Simulation summary

At the r²SCAN level, orthorhombic Ta3V2Ni (space group No. 65) shows a calculated VBM–CBM gap of 0.0 eV.

At the PET-OMat-S (machine-learned potential) level, tetragonal Hf4CoNi3Ge4 (space group No. 121) (biaxial ε∥ = -1%, (001) plane) shows an E_strained − E_unstrained of 1.853 meV/atom and an average in-plane stress (tensile positive) of -1.981 GPa.

At the HSE level, tetragonal ordered TiNi2Al0.5Ga0.5 (space group No. 123) (remark: doubtful: it relaxed to a cell whose proportions differ from the given one's by over 8%) shows a cell volume per atom of 13 Å³ per atom.

According to HSE12s, tetragonal ZrV2WN2 (space group No. 119) has an average DOS within approximately ±0.4 eV of the Fermi level of 0.371 states/eV per atom.

According to PBEsol+U, MnZrF6 (space group R-3) (remark: doubtful: it relaxed to a cell whose proportions differ from the given one's by over 8%) has a C44 of 43.06 GPa, a Poisson's ratio (Hill) of 0.189, a longitudinal wave speed cL in a polycrystal of 3.979 km/s, a vt (polycrystal) of 2.464 km/s and a Debye temperature (elastic) of 330.7 K.

At the PBE0@PBE level, monoclinic Ca2BiTaO6 (space group No. 12) shows a calculated minimum direct band gap of 4.444 eV.

At the HSE level, trigonal AlSiO3 (space group No. 162) (biaxial ε∥ = +1%, (0001) plane) shows a (0001) out-of-plane strain of -0.588 %.

According to r²SCAN, rhombohedral Ba2AuN (space group No. 160) has an electron effective mass of 0.44 mₑ.

At the BEEF-vdW level, tetragonal Pt5Ni4Ag (space group No. 123) shows a calculated VBM–CBM gap of 0.0 eV.

According to HSE, trigonal CaAg2S2 (space group No. 164) (external pressure of 5 GPa) has a calculated minimum direct band gap of 1.990 eV, a hole effective mass (harmonic mean over directions) of 0.465 mₑ and a median optical excitation energy of 6.779 eV.

At the HSE06+D3(BJ) level, Sb2Te3 (space group R-3m) (on the lattice of Pt2Te3) (remark: doubtful) shows an average DOS within approximately ±0.2 eV of the Fermi level of 0.325 states/eV per atom.

At the GFN1-xTB (tight binding) level, Ag2HgBr2I2 (space group P1) shows a calculated VBM–CBM gap of 3.1 eV.

At the mBJ level, gamma-germanium nitride (space group No. 227) shows a median optical excitation energy of 9.422 eV.

According to PET-OMat-S (machine-learned potential), trigonal MnCo4Pd (space group No. 156) has a K0 of 196 GPa.

At the PET-OMAD-S (machine-learned potential) level, PtCu (space group Pmmn) shows a formation energy from the elements of -0.1 eV/atom.

At the AM05 level, hexagonal Mo2GaC (space group No. 187) (shear strain of +2.25% between the [1-100] and [11-20] directions) shows an avg. Fermi velocity vF of 3.654 10⁵ m/s.